Computed values

* SnAu$_{2}$SbBi$_{2}$ [Cm], under 1 GPa pressure: DFT-PBEsol volume 26 Å³ per atom
* zinc aluminum hafnium nitride (ZnAl$_{2}$HfN$_{4}$) [I$\bar{4}$2m]: DFT-HSE06 volume 12 Å³ per atom
* OsHBr2Cl4 [C2/m], -1% biaxial strain in the (100) plane: HSE06+D3 volume 27 Å³ per atom
* Cu$_{2}$CdSiSe$_{4}$ [Ama2]: DFT-PBEsol volume 22 Å³ per atom